With r2SCAN+rVV10, we obtain for a free-standing (101) slab of tetragonal (P42/nmc) ZrO2 with 6 cation layers (3.6 × 3.6 × 5.2 Å cell setting, bare surfaces, 2 Zr replaced by Sm in the 2nd cation layer and 1 O removed from the slab per 45 Å² cell) (remark: this method missed its lab check; the doped film is only metastable with the dopants in the middle) an energy of segregation from the centre of the film (negative if favourable) of -0.433 eV per Sm.

Calculations on a freestanding (001)-oriented HfO2 thin film 6 cation layers thick, cut from the ferroelectric orthorhombic Pca2_1 phase (polar c axis, 1×2 cell, 2 OH⁻ on the P+ face and 2 H⁺ on the P− face, 2 Sm_Hf + 1 V_O per 52 Å² cell, Sm in the outermost cation layer of the P− face) with r2SCAN+rVV10 (remark: this method missed its lab check; the doped film is only metastable with the dopants in the middle; includes a rearrangement of a face with the dopants in the middle) yield an energy of segregation from the centre of the film (negative if favourable) of -0.551 eV per Sm.